Simulation summary

| crystal | theory | result |
|---|---|---|
| Nb₃Sn(110) [Pm-3n]/PtO₂(010) [Pnnm] interface | r2SCAN+rVV10 | shortest distance across 1.88 Å; interface dipole -3.27 eV |
| SmSF(001) [P4/nmm]/La₃TaO₇(100) [Cmcm] interface | r2SCAN+rVV10 | work of separation 0.41 J/m²; shortest distance across 3.37 Å; interface dipole 1.76 eV |
| As₂Te₃(001) [C2/m]/Li₂ZrF₆(10-11) [P-31m] interface | r2SCAN+rVV10 | work of separation 0.16 J/m²; shortest distance across 2.92 Å; interface dipole -0.12 eV |
| ScPd₂Ga on top of 6H-SiC(0001) | r2SCAN | interface energy 1.49 J/m² |